Relaxed structures from a DFT study of Al on Zn's site at the intrinsic stacking fault on (111) in ZnS (F-43m)

They can include metastable forms and reference structures, such as a clean host or a free molecule. Learned potentials proposed many of the starting structures, and made any amorphous part.

A guest at one site (AlS96Zn95, charge +1), relaxed in r2SCAN:
192
Lattice="11.4345 -6.6017 0 0 13.2034 0 0 0 24.9151" pbc="T T T"
S 5.717 -3.301 2.326
S 9.528 -3.3 2.323
S 0 0 2.324
S 3.812 0 2.324
S 7.623 0 2.326
S 1.906 3.301 2.324
S 5.719 3.302 2.323
S 9.529 3.301 2.326
S 0 6.602 2.326
S 3.811 6.602 2.326
S 7.623 6.602 2.326
S 1.906 9.901 2.324
Zn 7.623 -4.402 3.096
Zn 11.433 -4.4 3.091
Zn 5.717 -1.1 3.095
Zn 9.529 -1.1 3.096
Zn 3.813 2.202 3.091
Zn 7.623 2.2 3.096
Zn 1.906 5.501 3.095
Zn 5.717 5.501 3.096
Zn 9.529 5.502 3.095
Zn 0 8.803 3.096
Zn 3.812 8.803 3.096
Zn 1.906 12.101 3.091
S 7.624 -4.402 5.438
S 11.432 -4.4 5.434
S 5.718 -1.1 5.437
S 9.53 -1.1 5.438
S 3.815 2.202 5.434
S 7.623 2.2 5.438
S 1.906 5.502 5.437
S 5.716 5.501 5.438
S 9.529 5.501 5.437
S 0 8.803 5.438
S 3.812 8.803 5.438
S 1.906 12.1 5.435
Zn 3.814 -2.2 6.202
Zn 7.624 -2.201 6.201
Zn 1.906 1.1 6.175
Zn 5.718 1.099 6.202
Zn 9.529 1.1 6.204
Zn 0.001 4.402 6.202
Zn 3.811 4.403 6.202
Zn 7.622 4.401 6.201
Zn 11.433 4.401 6.202
Zn 1.906 7.703 6.201
Zn 5.718 7.702 6.204
Zn 9.528 7.7 6.202
S 7.623 -2.201 8.545
S 1.906 1.1 8.532
S 9.529 1.1 8.548
S 7.624 4.401 8.545
S 1.906 7.701 8.545
S 5.718 7.702 8.548
S 9.531 -5.502 8.553
S 3.812 -2.199 8.553
S 5.717 1.1 8.552
S 0.002 4.4 8.553
S 3.81 4.4 8.553
S 0.001 11.004 8.553
Zn 5.721 -3.302 9.32
Zn 9.525 -3.299 9.315
Zn 0.005 0.002 9.282
Zn 3.808 0.003 9.283
Zn 7.627 -0.003 9.319
Zn 1.906 3.296 9.283
Zn 5.722 3.303 9.315
Zn 9.525 3.299 9.32
Zn 0.001 6.605 9.32
Zn 3.811 6.606 9.319
Zn 7.62 6.599 9.32
Zn 1.906 9.898 9.314
S 5.709 -3.292 11.665
S 9.52 -3.296 11.661
S 0.046 0.026 11.684
S 3.767 0.026 11.685
S 7.612 0.003 11.665
S 1.906 3.249 11.685
S 5.726 3.305 11.661
S 9.537 3.31 11.665
S 0.004 6.59 11.665
S 3.808 6.59 11.665
S 7.635 6.605 11.665
S 1.906 9.893 11.661
Al 1.906 1.1 12.443
Zn 9.502 -5.473 12.471
Zn 7.613 -2.195 12.461
Zn 11.396 -2.191 12.472
Zn 5.745 1.129 12.472
Zn 9.529 1.1 12.451
Zn 3.851 4.411 12.471
Zn 7.633 4.407 12.461
Zn 1.906 7.691 12.461
Zn 5.717 7.702 12.452
Zn 0.012 10.964 12.472
Zn 3.801 10.964 12.472
S 1.906 1.1 14.724
S 9.524 -5.496 14.792
S 7.621 -2.199 14.791
S 11.428 -2.2 14.793
S 5.721 1.106 14.793
S 9.529 1.1 14.784
S 3.818 4.402 14.792
S 7.625 4.402 14.791
S 1.906 7.699 14.791
S 5.717 7.702 14.784
S 0.002 10.997 14.792
S 3.809 10.996 14.793
Zn 9.519 -3.296 15.59
Zn 3.846 -0.02 15.575
Zn 7.632 -0.002 15.582
Zn 11.432 0.009 15.582
Zn 1.906 3.341 15.575
Zn 5.727 3.306 15.59
Zn 9.522 3.294 15.582
Zn 3.814 6.61 15.582
Zn 7.614 6.6 15.582
Zn 11.4 6.582 15.575
Zn 1.905 9.892 15.59
Zn 5.723 9.896 15.582
S 9.525 -3.299 17.909
S 0.008 0.004 17.889
S 3.803 0.004 17.889
S 7.621 0.002 17.904
S 11.433 -0.003 17.904
S 1.905 3.291 17.889
S 5.72 3.302 17.909
S 9.532 3.301 17.904
S 3.813 6.598 17.904
S 7.625 6.604 17.904
S 1.906 9.898 17.909
S 5.714 9.903 17.904
Zn 11.43 -4.399 18.688
Zn 5.715 -1.099 18.684
Zn 9.526 -1.098 18.693
Zn 3.816 2.203 18.688
Zn 7.627 2.202 18.693
Zn 11.433 2.196 18.693
Zn 1.906 5.498 18.684
Zn 5.72 5.504 18.693
Zn 9.531 5.503 18.684
Zn 3.812 8.798 18.693
Zn 7.619 8.803 18.693
Zn 1.906 12.097 18.688
S 7.622 -4.4 21.018
S 1.906 -1.1 21.012
S 5.713 -1.098 21.011
S 9.527 -1.1 21.018
S 0.001 2.2 21.012
S 3.811 2.2 21.012
S 7.624 2.201 21.018
S 1.906 5.497 21.011
S 5.719 5.502 21.019
S 9.533 5.504 21.011
S 0 8.801 21.018
S 3.811 8.8 21.018
Zn 9.528 -5.501 21.796
Zn 3.811 -2.201 21.796
Zn 7.619 -2.199 21.796
Zn 1.906 1.1 21.796
Zn 5.718 1.101 21.796
Zn 9.529 1.1 21.801
Zn -0.001 4.401 21.796
Zn 3.812 4.401 21.796
Zn 7.627 4.403 21.796
Zn 1.906 7.698 21.796
Zn 5.717 7.702 21.801
Zn 0.001 11.002 21.796
S 9.529 -5.501 24.127
S 3.811 -2.201 24.127
S 7.621 -2.199 24.127
S 1.906 1.1 24.126
S 5.717 1.101 24.127
S 9.529 1.1 24.131
S 0 4.401 24.127
S 3.812 4.401 24.127
S 7.625 4.402 24.127
S 1.906 7.7 24.127
S 5.717 7.702 24.131
S 0.001 11.003 24.127
Zn 5.717 -3.301 24.905
Zn 9.527 -3.3 24.902
Zn 0 0 24.903
Zn 3.811 0 24.903
Zn 7.622 0 24.905
Zn 1.906 3.301 24.903
Zn 5.719 3.302 24.902
Zn 9.529 3.301 24.905
Zn 0 6.601 24.905
Zn 3.812 6.601 24.905
Zn 7.624 6.602 24.905
Zn 1.906 9.901 24.902

A guest at one site (AlS96Zn95, charge +1), relaxed in r2SCAN:
192
Lattice="11.4345 -6.6017 0 0 13.2034 0 0 0 24.9151" pbc="T T T"
S 5.722 -3.303 2.326
S 9.528 -3.299 2.325
S 0 0 2.325
S 3.814 0 2.325
S 7.623 0 2.32
S 1.907 3.302 2.325
S 5.713 3.298 2.326
S 9.528 3.299 2.325
S 0 6.606 2.326
S 3.812 6.602 2.32
S 7.621 6.602 2.325
S 1.907 9.901 2.325
Zn 7.626 -4.403 3.095
Zn 1.909 -1.102 3.08
Zn 5.721 -1.102 3.088
Zn 9.529 -1.097 3.088
Zn 0 2.203 3.08
Zn 3.809 2.199 3.095
Zn 7.62 2.199 3.088
Zn 1.906 5.505 3.088
Zn 5.714 5.5 3.088
Zn 9.526 5.5 3.08
Zn 0 8.806 3.095
Zn 3.815 8.8 3.088
S 7.631 -4.406 5.447
S 1.914 -1.105 5.433
S 5.724 -1.104 5.432
S 9.529 -1.094 5.432
S 0 2.209 5.432
S 3.804 2.196 5.447
S 7.618 2.197 5.432
S 1.906 5.508 5.432
S 5.712 5.498 5.432
S 9.522 5.497 5.433
S 0 8.811 5.447
S 3.818 8.799 5.432
Zn 9.539 -5.508 6.167
Zn 3.826 -2.209 6.196
Zn 7.63 -2.198 6.203
Zn 1.896 1.094 6.167
Zn 5.717 1.093 6.203
Zn 9.524 1.105 6.203
Zn 0.001 4.417 6.196
Zn 3.805 4.403 6.203
Zn 7.609 4.393 6.196
Zn 1.912 7.706 6.203
Zn 5.719 7.695 6.203
Zn 0 11.015 6.167
S 3.821 -2.206 8.538
S 7.633 -2.208 8.545
S 5.706 1.096 8.545
S 9.532 1.113 8.545
S 0 4.411 8.539
S 3.802 4.393 8.545
S 7.615 4.396 8.538
S 1.905 7.714 8.545
S 5.73 7.698 8.545
S 9.575 -5.529 8.567
S 1.859 1.073 8.566
S 0 11.057 8.566
Zn 5.729 -3.307 9.337
Al 0 0 9.332
Zn 3.839 -0.029 9.35
Zn 7.624 0 9.332
Zn 5.707 3.295 9.337
Zn 0.001 6.614 9.337
Zn 3.812 6.601 9.331
Zn 1.945 9.894 9.35
Zn 9.541 -3.263 9.35
Zn 1.894 3.338 9.35
Zn 9.49 3.292 9.35
Zn 7.596 6.572 9.35
S 0.001 -0.001 11.611
S 5.72 -3.302 11.668
S 9.531 -3.295 11.672
S 3.816 -0.005 11.671
S 7.624 0 11.664
S 1.904 3.307 11.671
S 5.716 3.299 11.668
S 9.523 3.3 11.671
S 0.001 6.603 11.668
S 3.812 6.601 11.664
S 7.619 6.597 11.672
S 1.913 9.901 11.671
Zn 9.493 -5.481 12.462
Zn 3.821 -2.206 12.473
Zn 7.616 -2.194 12.466
Zn 1.943 1.121 12.462
Zn 5.727 1.103 12.466
Zn 9.528 1.091 12.466
Zn 0.001 4.411 12.473
Zn 3.819 4.407 12.466
Zn 7.614 4.396 12.473
Zn 1.908 7.693 12.466
Zn 5.709 7.705 12.466
Zn 0.001 10.96 12.462
S 9.534 -5.505 14.778
S 3.813 -2.201 14.795
S 7.624 -2.201 14.792
S 1.901 1.097 14.778
S 5.717 1.1 14.792
S 9.529 1.101 14.792
S 0 4.402 14.795
S 3.811 4.401 14.792
S 7.622 4.4 14.795
S 1.906 7.702 14.792
S 5.718 7.702 14.792
S 0 11.009 14.778
Zn 5.719 -3.302 15.582
Zn 9.529 -3.3 15.577
Zn 0 0 15.582
Zn 3.813 -0.001 15.577
Zn 7.623 0 15.58
Zn 1.906 3.301 15.577
Zn 5.716 3.3 15.582
Zn 9.529 3.3 15.577
Zn 0 6.604 15.581
Zn 3.812 6.602 15.58
Zn 7.623 6.601 15.577
Zn 1.907 9.902 15.577
S 5.717 -3.3 17.906
S 9.529 -3.303 17.901
S 0 0 17.902
S 3.81 0.001 17.902
S 7.623 0 17.905
S 1.906 3.298 17.902
S 5.718 3.301 17.906
S 9.531 3.302 17.901
S 0 6.601 17.906
S 3.812 6.602 17.905
S 7.625 6.603 17.902
S 1.904 9.903 17.902
Zn 7.622 -4.401 18.686
Zn 1.907 -1.101 18.686
Zn 5.716 -1.099 18.685
Zn 9.529 -1.102 18.685
Zn 0 2.202 18.686
Zn 3.813 2.201 18.686
Zn 7.625 2.201 18.685
Zn 1.906 5.5 18.685
Zn 5.719 5.503 18.685
Zn 9.528 5.501 18.686
Zn 0 8.801 18.686
Zn 3.81 8.803 18.685
S 7.623 -4.401 21.016
S 1.906 -1.1 21.016
S 5.717 -1.1 21.016
S 9.529 -1.101 21.016
S 0 2.2 21.016
S 3.812 2.2 21.016
S 7.624 2.201 21.016
S 1.906 5.5 21.016
S 5.719 5.502 21.016
S 9.529 5.501 21.016
S 0 8.802 21.016
S 3.811 8.803 21.016
Zn 9.529 -5.501 21.792
Zn 3.812 -2.201 21.793
Zn 7.623 -2.201 21.791
Zn 1.906 1.1 21.792
Zn 5.718 1.101 21.791
Zn 9.529 1.099 21.791
Zn 0 4.401 21.793
Zn 3.813 4.401 21.791
Zn 7.623 4.401 21.793
Zn 1.906 7.701 21.791
Zn 5.717 7.702 21.791
Zn 0 11.002 21.792
S 9.529 -5.501 24.128
S 3.812 -2.201 24.13
S 7.623 -2.201 24.127
S 1.906 1.1 24.128
S 5.717 1.1 24.127
S 9.529 1.1 24.127
S 0 4.402 24.13
S 3.812 4.401 24.127
S 7.623 4.401 24.13
S 1.906 7.702 24.127
S 5.718 7.702 24.127
S 0 11.002 24.128
Zn 5.719 -3.302 24.899
Zn 9.528 -3.3 24.897
Zn 0 0 24.896
Zn 3.813 0 24.898
Zn 7.623 0 24.895
Zn 1.907 3.301 24.897
Zn 5.716 3.3 24.899
Zn 9.529 3.3 24.897
Zn 0 6.603 24.899
Zn 3.812 6.602 24.895
Zn 7.622 6.602 24.897
Zn 1.906 9.902 24.898

A guest at one site (AlS96Zn95, charge +1), relaxed in r2SCAN:
192
Lattice="11.4345 -6.6017 0 0 13.2034 0 0 0 24.9151" pbc="T T T"
Zn 7.623 0 -0.002
Zn 3.812 6.602 -0.002
S 5.716 -3.3 2.324
S 9.529 -3.301 2.324
S 0 0 2.324
S 3.812 0 2.324
S 7.623 0 2.328
S 1.906 3.3 2.324
S 5.72 3.302 2.324
S 9.53 3.301 2.324
S 0 6.599 2.324
S 3.812 6.602 2.328
S 7.624 6.602 2.324
S 1.906 9.903 2.324
Zn 7.622 -4.4 3.099
Zn 1.906 -1.1 3.1
Zn 5.717 -1.1 3.102
Zn 9.529 -1.101 3.102
Zn 0 2.201 3.1
Zn 3.813 2.201 3.099
Zn 7.624 2.201 3.102
Zn 1.906 5.501 3.102
Zn 5.718 5.502 3.102
Zn 9.529 5.501 3.1
Zn 0 8.801 3.099
Zn 3.811 8.803 3.102
S 7.622 -4.4 5.435
S 1.906 -1.1 5.437
S 5.717 -1.1 5.438
S 9.53 -1.1 5.438
S 0 2.201 5.437
S 3.813 2.201 5.435
S 7.624 2.201 5.438
S 1.906 5.501 5.438
S 5.718 5.501 5.438
S 9.529 5.501 5.437
S 0 8.801 5.435
S 3.812 8.803 5.438
Zn 9.528 -5.5 6.203
Zn 3.812 -2.2 6.208
Zn 7.624 -2.2 6.208
Zn 1.908 1.101 6.203
Zn 5.718 1.1 6.208
Zn 9.529 1.1 6.208
Zn 0.001 4.401 6.208
Zn 3.812 4.401 6.208
Zn 7.624 4.401 6.209
Zn 1.907 7.702 6.207
Zn 5.718 7.702 6.208
Zn 0.001 11.001 6.203
S 9.527 -5.5 8.546
S 7.624 -2.2 8.549
S 1.909 1.102 8.546
S 5.717 1.1 8.549
S 9.529 1.101 8.549
S 3.811 4.401 8.549
S 1.907 7.703 8.549
S 5.718 7.701 8.549
S 0.001 11 8.546
S 3.812 -2.2 8.551
S 0.001 4.401 8.551
S 7.624 4.402 8.551
Zn 5.719 -3.301 9.318
Zn 9.529 -3.3 9.319
Zn 0.001 0 9.292
Zn 3.813 0 9.319
Zn 7.624 0 9.32
Zn 1.907 3.302 9.32
Zn 5.717 3.3 9.318
Zn 9.529 3.3 9.319
Zn 0.001 6.603 9.318
Zn 3.812 6.602 9.32
Zn 7.623 6.602 9.32
Zn 1.907 9.902 9.319
S 5.718 -3.301 11.666
S 9.529 -3.303 11.674
S 0.001 0 11.653
S 3.811 0.001 11.674
S 7.624 0 11.669
S 1.907 3.299 11.674
S 5.718 3.301 11.666
S 9.531 3.301 11.674
S 0.001 6.601 11.666
S 3.812 6.602 11.669
S 7.625 6.603 11.674
S 1.905 9.903 11.674
Zn 9.533 -5.504 12.405
Zn 3.816 -2.203 12.438
Zn 7.619 -2.199 12.442
Zn 1.903 1.098 12.405
Zn 5.721 1.103 12.442
Zn 9.53 1.096 12.442
Zn 0.001 4.405 12.438
Zn 3.816 4.402 12.442
Zn 7.62 4.399 12.438
Zn 1.905 7.698 12.441
Zn 5.715 7.705 12.442
Zn 0.001 11.007 12.404
S 9.575 -5.528 14.806
S 3.819 -2.206 14.784
S 7.631 -2.21 14.786
S 1.861 1.074 14.806
S 5.706 1.098 14.787
S 9.533 1.111 14.786
S 0.001 4.409 14.784
S 3.804 4.392 14.787
S 7.616 4.396 14.784
S 1.903 7.712 14.786
S 5.729 7.699 14.787
S 0 11.055 14.806
Zn 5.727 -3.307 15.578
Zn 9.539 -3.263 15.588
Al 0.001 0 15.561
Zn 3.84 -0.028 15.589
Zn 7.623 0 15.568
Zn 1.896 3.338 15.588
Zn 5.708 3.295 15.578
Zn 9.492 3.29 15.588
Zn 0.001 6.612 15.578
Zn 3.812 6.601 15.569
Zn 7.596 6.574 15.588
Zn 1.944 9.892 15.588
S 0 -0.001 17.838
S 5.714 -3.3 17.904
S 9.522 -3.301 17.905
S 3.816 0.005 17.906
S 7.623 -0.001 17.898
S 1.913 3.301 17.905
S 5.721 3.302 17.904
S 9.532 3.294 17.905
S 0 6.597 17.903
S 3.812 6.601 17.898
S 7.62 6.607 17.905
S 1.903 9.896 17.905
Zn 7.612 -4.395 18.699
Zn 1.94 -1.121 18.687
Zn 5.726 -1.102 18.694
Zn 9.526 -1.093 18.694
Zn 0 2.24 18.687
Zn 3.823 2.206 18.699
Zn 7.618 2.193 18.694
Zn 1.909 5.509 18.694
Zn 5.709 5.5 18.694
Zn 9.493 5.48 18.688
Zn 0 8.789 18.699
Zn 3.817 8.795 18.694
S 7.62 -4.4 21.019
S 1.898 -1.096 21.001
S 5.716 -1.098 21.017
S 9.528 -1.104 21.016
S 0 2.19 21.001
S 3.815 2.202 21.019
S 7.627 2.201 21.017
S 1.907 5.498 21.017
S 5.72 5.504 21.017
S 9.538 5.506 21.001
S 0 8.798 21.019
S 3.809 8.802 21.017
Zn 9.524 -5.499 21.8
Zn 3.809 -2.199 21.796
Zn 7.62 -2.198 21.805
Zn 1.911 1.103 21.8
Zn 5.721 1.101 21.805
Zn 9.529 1.096 21.805
Zn 0 4.398 21.796
Zn 3.815 4.403 21.805
Zn 7.626 4.402 21.797
Zn 1.907 7.698 21.805
Zn 5.714 7.703 21.805
Zn 0.001 10.997 21.8
S 9.53 -5.502 24.125
S 3.808 -2.199 24.123
S 7.622 -2.2 24.13
S 1.905 1.1 24.124
S 5.719 1.101 24.13
S 9.529 1.099 24.13
S 0 4.397 24.123
S 3.813 4.402 24.13
S 7.627 4.403 24.123
S 1.906 7.7 24.13
S 5.716 7.703 24.13
S 0 11.003 24.124
Zn 5.714 -3.299 24.908
Zn 9.528 -3.301 24.909
Zn 0 0 24.908
Zn 3.812 0.001 24.908
Zn 1.907 3.301 24.908
Zn 5.721 3.303 24.908
Zn 9.53 3.3 24.908
Zn 0 6.597 24.908
Zn 7.623 6.602 24.909
Zn 1.905 9.902 24.908

A guest at one site (AlS96Zn95, charge +1), relaxed in r2SCAN:
192
Lattice="11.4345 -6.6017 0 0 13.2034 0 0 0 24.9151" pbc="T T T"
S 5.723 -3.304 2.32
S 9.537 -3.305 2.335
S 3.819 -0.004 2.321
S 7.629 -0.003 2.32
S 1.906 3.31 2.32
S 5.709 3.297 2.335
S 9.523 3.298 2.32
S 0 6.609 2.32
S 3.812 6.609 2.32
S 7.618 6.599 2.32
S 11.427 6.598 2.32
S 1.906 9.912 2.335
Zn 1.906 -1.088 3.056
Zn 5.731 -1.108 3.085
Zn 9.535 -1.097 3.091
Zn 0.011 2.195 3.056
Zn 3.801 2.195 3.056
Zn 7.622 2.194 3.091
Zn 11.429 2.206 3.091
Zn 1.906 5.517 3.084
Zn 5.711 5.504 3.091
Zn 9.515 5.494 3.085
Zn 3.817 8.807 3.091
Zn 7.625 8.796 3.091
S 7.634 -4.405 5.432
S 5.726 -1.105 5.427
S 9.538 -1.107 5.433
S 7.612 2.197 5.433
S 1.906 5.511 5.427
S 5.708 5.494 5.433
S 9.521 5.497 5.427
S 0.002 8.815 5.433
S 3.809 8.814 5.433
S 1.906 -1.046 5.455
S 0.046 2.174 5.455
S 3.765 2.174 5.455
Zn 3.85 -2.21 6.234
Zn 7.634 -2.206 6.22
Al 1.906 1.101 6.217
Zn 5.744 1.072 6.233
Zn 9.529 1.101 6.215
Zn 0.012 4.439 6.233
Zn 3.801 4.439 6.233
Zn 7.613 4.395 6.22
Zn 11.397 4.393 6.234
Zn 1.906 7.715 6.22
Zn 5.717 7.702 6.215
Zn 9.501 7.674 6.234
S 7.62 -2.198 8.547
S 1.906 1.101 8.492
S 9.529 1.101 8.544
S 7.626 4.403 8.547
S 1.906 7.699 8.547
S 5.718 7.703 8.544
S 9.525 -5.496 8.551
S 11.428 -2.199 8.551
S 5.721 1.106 8.551
S 3.818 4.403 8.551
S 0.002 10.997 8.551
S 3.809 10.997 8.551
Zn 9.518 -3.294 9.347
Zn 3.849 -0.021 9.341
Zn 7.632 -0.002 9.344
Zn 11.433 0.009 9.344
Zn 1.906 3.344 9.341
Zn 5.728 3.307 9.348
Zn 9.522 3.295 9.344
Zn 3.814 6.611 9.344
Zn 7.614 6.6 9.345
Zn 11.398 6.581 9.341
Zn 1.906 9.891 9.348
Zn 5.724 9.897 9.345
S 5.717 -3.3 11.67
S 9.528 -3.3 11.671
S 0.006 0.004 11.657
S 3.806 0.004 11.658
S 7.623 0 11.67
S 1.906 3.295 11.658
S 5.718 3.302 11.671
S 9.529 3.302 11.67
S 0 6.602 11.67
S 3.811 6.602 11.67
S 7.623 6.602 11.67
S 1.906 9.902 11.671
Zn 9.528 -5.5 12.46
Zn 3.811 -2.201 12.46
Zn 7.622 -2.199 12.464
Zn 1.906 1.101 12.467
Zn 5.718 1.101 12.46
Zn 9.529 1.101 12.464
Zn -0.001 4.402 12.46
Zn 3.812 4.402 12.46
Zn 7.624 4.402 12.464
Zn 1.906 7.701 12.464
Zn 5.717 7.702 12.464
Zn 0 11.002 12.46
S 9.531 -5.502 14.788
S 3.812 -2.198 14.788
S 7.624 -2.2 14.792
S 1.906 1.101 14.791
S 5.716 1.1 14.788
S 9.529 1.101 14.792
S 0.002 4.401 14.788
S 3.81 4.401 14.788
S 7.623 4.401 14.792
S 1.906 7.703 14.792
S 5.717 7.702 14.793
S 0 11.005 14.788
Zn 5.717 -3.3 15.574
Zn 9.53 -3.301 15.572
Zn -0.001 0 15.576
Zn 3.812 0 15.576
Zn 7.623 0.001 15.574
Zn 1.906 3.302 15.576
Zn 5.716 3.301 15.572
Zn 9.529 3.302 15.574
Zn 0 6.602 15.574
Zn 3.811 6.602 15.574
Zn 7.624 6.602 15.574
Zn 1.906 9.904 15.572
S 5.717 -3.3 17.904
S 9.529 -3.301 17.902
S 0 0 17.905
S 3.812 0 17.905
S 7.622 0.001 17.904
S 1.906 3.301 17.905
S 5.717 3.301 17.902
S 9.529 3.302 17.904
S 0 6.601 17.904
S 3.811 6.601 17.904
S 7.624 6.602 17.904
S 1.906 9.904 17.902
Zn 7.623 -4.4 18.678
Zn 1.906 -1.1 18.68
Zn 5.718 -1.1 18.681
Zn 9.528 -1.1 18.678
Zn 0 2.201 18.68
Zn 3.812 2.201 18.68
Zn 7.623 2.202 18.678
Zn 1.906 5.502 18.681
Zn 5.718 5.502 18.678
Zn 9.529 5.502 18.681
Zn 0.001 8.802 18.678
Zn 3.811 8.803 18.678
S 7.623 -4.401 21.014
S 1.906 -1.1 21.017
S 5.718 -1.1 21.018
S 9.529 -1.1 21.014
S 0 2.201 21.017
S 3.812 2.201 21.017
S 7.623 2.201 21.014
S 1.906 5.503 21.018
S 5.717 5.501 21.014
S 9.528 5.501 21.018
S 0 8.803 21.014
S 3.811 8.803 21.014
Zn 9.528 -5.501 21.786
Zn 3.812 -2.201 21.786
Zn 7.625 -2.201 21.787
Zn 1.906 1.101 21.784
Zn 5.718 1.101 21.786
Zn 9.529 1.101 21.783
Zn -0.001 4.402 21.786
Zn 3.812 4.402 21.786
Zn 7.621 4.401 21.787
Zn 1.906 7.704 21.787
Zn 5.717 7.702 21.783
Zn 0 11.002 21.786
S 9.527 -5.501 24.128
S 3.813 -2.202 24.128
S 7.627 -2.203 24.129
S 1.906 1.101 24.128
S 5.719 1.101 24.128
S 9.529 1.101 24.123
S -0.001 4.403 24.128
S 3.812 4.403 24.128
S 7.619 4.399 24.129
S 1.906 7.707 24.129
S 5.717 7.702 24.123
S -0.001 11.002 24.128
Zn 5.72 -3.302 24.891
Zn 9.532 -3.302 24.898
Zn 3.814 -0.001 24.883
Zn 7.626 -0.001 24.891
Zn 1.906 3.304 24.883
Zn 5.714 3.299 24.898
Zn 9.526 3.299 24.891
Zn 0 6.606 24.891
Zn 3.812 6.606 24.891
Zn 7.62 6.6 24.891
Zn 11.432 6.601 24.883
Zn 1.906 9.907 24.898
